Simulation summary

Calculations on orthorhombic magnesium zinc telluride MgZnTe<sub>2</sub> [Pna2<sub>1</sub>, No. 33] with GLLB-SC yield a calculated minimum direct gap minus fundamental gap from GLLB-SC of 0.00 eV.

With GLLB-SC, we obtain for orthorhombic mercury zinc sulfide HgZnS<sub>2</sub> [Pna2<sub>1</sub>, No. 33] a calculated minimum direct gap minus fundamental gap from GLLB-SC of 0.00 eV.

With GLLB-SC, we obtain for cubic zirconium platinum antimonide Zr<sub>3</sub>Pt<sub>4</sub>Sb<sub>4</sub> [P-43m, No. 215] a calculated minimum direct gap minus fundamental gap from GLLB-SC of 0.21 eV.